Calculated properties

## TaWTi6C8 (P2/m, #10)
revTPSS results
remark: doubtful: it includes the strain energy of another functional's geometry
E_mix (ref. WTi3C4 and TaTi3C4, both R-3m): 0.940 meV per atom